Computed values

We ran RPBE//rev-vdW-DF2 on MoCl4* → MoCl3* + Cl* on Mo(110) already carrying 5.3 × 10¹⁴ H adatoms/cm² (periodic surface cell of 1.12 square nanometres) (remark: the barrier may be too low, as DFT didn't follow the whole path) and found that its transition-state energy relative to the gas-phase reactant is -3.22 eV and its TS energy shift, covered minus clean surface, gas-referenced is 0.21 eV.
When AlHI2* → AlI2* + H* on Al/Co-terminated CoAl(110) is calculated with optB88-vdW//rev-vdW-DF2 (remark: the same calculation in rev-vdW-DF2 missed its lab check; only an estimate, as no saddle converged), the transition-state energy relative to the gas-phase reactant is -3.00 eV.
When the reaction Ru(acac)3* → Ru(CH3C(O)CHC(CH2)O)(acac)2* + H* on Ru(0001) precovered with 0.6 acac per nm² (1.59 nm² cell, acac: acetylacetonate) is calculated with RPBE//rev-vdW-DF2 (remark: any barrier to entering the layer is left out), the transition-state energy relative to the gas-phase reactant is 1.54 eV.
When the H-transfer step from adsorbed CH3C(CH2)OH to the Cu(111) surface, CH3C(CH2)OH* → CH2C(CH2)OH* + H* is calculated with RPBE//rev-vdW-DF2, the transition-state energy relative to the gas-phase reactant is 1.65 eV.